Calculated properties

## surface decomposition of COH* to CO* + H* on the Si termination of Mo3Si(110)
RPBE//rev-vdW-DF2 results
remark: not checked against measurements
reaction energy (each species adsorbed separately): -1.10 eV

## AlIr (Pm-3m, No. 221), O interstitial
DFT-r2SCAN results
relaxation volume (216-site supercell): 12.3 Å³
distance from the defect atom to the nearest Al atom: 1.80 Å
Bader charge of the O defect atom: -1.49 e

## reaction Ni(tmeda)(CH3)Cl* → Ni(tmeda)Cl* + CH3* on Al/Ni-terminated NiAl(110), tmeda: tetramethylethylenediamine
RPBE//rev-vdW-DF2 results
remark: a bond is so stretched that an adsorbate may be little more than its pieces; the saddle has no imaginary mode on a rigid slab
activation barrier from the adsorbed reactant: 0.25 eV

## gaseous Al(CH2Ph)Cl2, name: (benzyl)dichloroaluminium
B2GP-PLYP-D3(BJ)//ωB97X-D3(BJ) results
remark: not checked against measurements
adiabatic electron affinity: 1.03 eV
anion vertical detachment energy: 2.17 eV

## Co (cobalt) (P63/mmc, No. 194), carbon atoms inserted at random interstitial positions, 12.0 per 100 lattice sites, begun with parallel moments
DFT-PBEsol results
shortest distance from C to the nearest C: 2.54 Å
shortest distance from C to the nearest Co: 1.79 Å
shortest distance from Co to the nearest Co: 2.34 Å

## polar orthorhombic (Pca21) Hf0.5Zr0.5O2 with uncompensated vacancies on 1.56% of the O sites, (111) film at +2% biaxial strain, one quasi-random Hf16Zr16O63 cell, single domain, axis 1 the long one and 3 along the polarization as counted from fluorite
r2SCAN+rVV10 results
remark: not checked against measurements
piezoelectric constant d33,f of a clamped film (along its normal): -1.39 pm/V

## Si(100)-(2×1), with one H on each dimer atom, bis(ethylcyclopentadienyl)ruthenium adsorbed on a full inhibitor layer of butylphosphonic acid (bound by BuPO3H2 + H* → PC4H10O3* + H2; 5.1 per nm²), less one molecule per cell,, 1.18 nm² cell
transition-state theory on optB88-vdW//r2SCAN+rVV10 results
remark: not checked against measurements; with estimated vibrations
Arrhenius activation energy of molecular desorption (250 °C): 0.90 eV
log10 of the rate constant of molecular desorption in s⁻¹ (150 °C): 7.5
log10 of the rate constant of molecular desorption in s⁻¹ (250 °C): 9.6
log10 of the rate constant of molecular desorption in s⁻¹ (350 °C): 10.9

## the gas-phase dissociative ionization e⁻ + GeCpCl3 → GeCpCl2⁺ + Cl + 2 e⁻
PBE0-D3(BJ)//ωB97X-D3(BJ) results
remark: not checked against measurements
thermochemical threshold energy at 0 K: 10.91 eV

## bare Mo(110), O atom (bonded to H and C, and to Mo of the surface) of intact adsorbed MeOH, coverage 0.89 per nm²
r2SCAN ΔSCF on r2SCAN+rVV10 geometries results
remark: at best metastable, as a reacted form is lower
core-level O 1s binding energy (from the Fermi level, calibrated to one measured line): 533.51 eV

## a-InGaZnO (In:Ga:Zn = 2:2:1), Ga atom (bonded to 5 O at 1.82 to 2.07 Å), defect-free, quenched sample 7
r2SCAN with semicore states results
remark: such values missed their lab check; a learned potential made the glass
quadrupole coupling C_Q of ⁷¹Ga: -17.7 MHz

## gaseous VMe3⁺, quartet, rearranged, cation of: trimethylvanadium
ωB97X-D3(BJ) results
zero-point energy: 3.004 eV

## one Ca atom on free-standing monolayer 1H-WSe2 with two Se vacancies, one in each face and as close as they can be
r2SCAN+rVV10 results
remark: this method missed its lab check
binding energy (at its deepest site, against the free atom, positive if bound): 3.18 eV
energy relative to the free atom (at the transition state for passing through): 1.16 eV
energy relative to bulk Ca (at its deepest site): -0.94 eV
energy relative to bulk Ca (at the transition state for passing through): 3.40 eV
energy relative to an adatom on the pristine sheet (at its deepest site): -2.21 eV
energy relative to an adatom on the pristine sheet (at the transition state for passing through): 2.13 eV

## amorphous In-Ga oxide (In:Ga = 3:1), O atom (bonded to 2 In and 1 Ga; 2.90 Å from the defect) at an O vacancy (charge +2; the missing O was bonded to 3 In and 1 Ga; nearest metals In at 2.2 Å, Ga at 2.3 Å, In at 2.3 Å, In at 2.8 Å and Ga at 3.1 Å)
DFT-r2SCAN results
remark: not checked against measurements; a learned potential made the glass; without the cell's charged background, about 0.2 eV higher per unit of positive charge; with the core hole its sign may differ
initial-state O 1s binding-energy shift (relative to its element's mean in the defect-free film): 0.38 eV
initial-state O 1s binding-energy shift (relative to the same atom without the defect): 0.38 eV

## MgO (magnesium oxide) (Fm-3m, No. 225), complex formed by Mg-site Li and an O-site vacancy, in its lowest form at each charge
DFT-HSE06 results
remark: not checked against measurements
change in formation energy at a hydrostatic volume change of -1.5% (charge +1, Fermi level at the valence band top): 38 meV
change in formation energy at a hydrostatic volume change of +1.5% (charge +1, Fermi level at the valence band top): -44 meV
change in formation energy at -2% biaxial strain in the (001) plane in the most favourable orientation (charge +1, Fermi level at the valence band top): 72 meV
change in formation energy at +2% biaxial strain in the (001) plane in the most favourable orientation (charge +1, Fermi level at the valence band top): -118 meV
change in formation energy at -1% strain under uniaxial stress along [110] in the most favourable orientation (charge +1, Fermi level at the valence band top): 41 meV
change in formation energy at +1% strain under uniaxial stress along [110] in the most favourable orientation (charge +1, Fermi level at the valence band top): 12 meV

## bare Ir(111), Cl atom (bonded to 3 Ir of the surface) of reacted SiMe3Cl (split into C3H9Si (on Ir) and Cl (on Ir)), coverage 0.98 per nm²
r2SCAN on r2SCAN+rVV10 geometries results
remark: other products may be lower
Bader charge of Cl (ground state): -0.37 e
Bader charge of Cl (with the core hole, counting its charge): 0.00 e
adsorbate's gain of Bader electrons with the core hole (which overstates the charge transfer): 0.66

## aqueous conversion of [Cu(C4H4O4)(H2O)5] (octahedral, doublet, ligand bound by 1 carboxyl O) to [Cu(C4H4O4)(H2O)2] (square planar, doublet, ligand bound by 2 carboxyl O), balanced by liquid water; ligand, in any protonation state: succinate
r2SCAN-D4/SMD//B3LYP-D4 with no outer waters results
remark: not checked against measurements
standard Gibbs energy change at 25 °C: -1.9 kJ/mol